Na2Li2Cd2Se3S (C2) / r²SCAN+D3(BJ) / atomic volume: 22.8 A^3/atom
VAg (P4/nmm), on the lattice of TiAg / LDA (remark: doubtful: the cell isn't fully relaxed) / magnetic moment per atom: 0.37 μB/atom
CVMo (P2/m) / PBEsol+DMFT / largest lasting magnetic moment of any d shell in the paramagnetic regime: 0.108 Bohr magnetons / largest instantaneous d-shell moment m_inst: 1.780 Bohr magnetons / effective mass enhancement: 1.164
ScRhIr2 (P4/mmm) / LDA / atomic volume: 14.5 A^3/atom
Sn2O3 (P2_1/c) / PBEsol / lowest ω_opt(Γ) (< 0 if imaginary): 62.44 cm-1 / mean high-frequency relative permittivity: 6.666 / long-wavelength index of refraction (isotropic average): 2.582
Mg3VO4 (P2/c), -2.4% biaxial strain in the (100) plane / PBEsol (remark: without LO-TO splitting) / highest-frequency Γ mode without LO–TO splitting: 604 cm-1
theta-MnN (I4/mmm), +3% uniaxial strain along [110] / r²SCAN / magnetic moment per atom: 0.00 μB/atom
Ti6BP2 (P-62m) / LDA / ΔH_f: -1.05 eV per atom
Al5As4Sb (I-4m2) / PBEsol / atomic volume: 24.0 A^3/atom
ZrAgIn2 (P4/mmm) / MACE-MPA-0 (machine-learned potential) / G_H: 46.23 GPa / Hill-averaged Young's modulus: 117.9 GPa / elastic constant C11: 125.8 GPa / elastic constant C12: 56.46 GPa / elastic constant C13: 71.67 GPa / elastic constant C33: 141.0 GPa
HfTiIn (P4/nmm) / PBEsol (remark: without LO-TO splitting) / highest-frequency Γ mode without LO–TO splitting: 204 cm-1
ScPdNiIn (F-43m) / r²SCAN / ΔH_f: -0.65 eV per atom
ScHfZnIn (P4mm) / PBEsol / θ_D^el: 262.2 K
BiSb3Te6 (Pm) / LDA / atomic volume: 31.4 A^3/atom
YMgLa2 (Fm-3m) / BLYP / atomic volume: 34.5 A^3/atom
LiYAuIn (F-43m) / r²SCAN / atomic volume: 19.8 A^3/atom
TiPtSi (P63mc) / PBEsol / atomic volume: 15.0 A^3/atom
Ge3Si7 (Imm2), -0.5% uniaxial strain along [010] / HSE06 / atomic volume: 20.8 A^3/atom
LuCoZn (Imma), on the lattice of ScCoZn / PBEsol / computed band gap: 0.00 eV
Ca8Pd3Au (P422) / LDA / atomic volume: 25.4 A^3/atom
Sc3In3AlGaN8 (P2/m) / PBEsol / G_H: 112.8 GPa / Hill-averaged Young's modulus: 285.4 GPa / maximum phonon frequency at Γ (simulation cell): 639.4 cm-1 / mixing enthalpy with respect to P2/m Sc3In3Ga2N8 and P2/m Sc3In3Al2N8: 0.278 meV/atom / Poisson's ratio (Voigt–Reuss–Hill average): 0.266 / longitudinal wave speed c_L in a polycrystal: 7.426 km s⁻¹
W4Cu (I4/m) / MS-PBEl / computed band gap: 0.00 eV
La3RuZn2 (P4/mmm), -1.6% biaxial strain in the (001) plane / HISS / lowest ω_opt(Γ) (< 0 if imaginary): 56.34 cm-1
SrYAl4 (I-4m2) / HSE06 (remark: without LO-TO splitting) / highest-frequency Γ mode without LO–TO splitting: 395 cm-1